Simulation summary

compound & space group & functional & result \\
\hline
trigonal Sb₁₄B₁₉N₁₉Te₁₄S₇ & P3 & diffusion Monte Carlo on cohesion (with LDA's fixed nodes, against r2SCAN+rVV10) & DMC correction to the cohesive energy -0.16 eV atom⁻¹ \\
orthorhombic CoPd₅Si₂ & Pmc2₁ & r2SCAN & cell volume per atom 14 Å3/atom \\
rhombohedral ScHfCr₃As₅ & R3m & r2SCAN & shear modulus 70 GPa; elastic modulus 171 GPa \\
cubic Li₃NbO₄ & I4̄3m & r2SCAN & heat of formation -2.6 eV atom⁻¹ \\
monoclinic Ba₃Mn₃O₇ & C2/c & r2SCAN & total magnetic moment per atom 0.0 Bohr magnetons per atom \\
YMgZrN3 & C2/m & r2SCAN & incompressibility 180 GPa \\
tetragonal RuAl₂Sn₄ & P4/mmm & r2SCAN & crystal density 6.76 g cm⁻³; formation energy with respect to competing phases 225 meV per atom; E_coh 3.89 eV atom⁻¹; total DOS at the Fermi energy 0.38 per eV per atom \\
cubic HfMoMn₄ & F4̄3m & r2SCAN & cell volume per atom 15 Å3/atom \\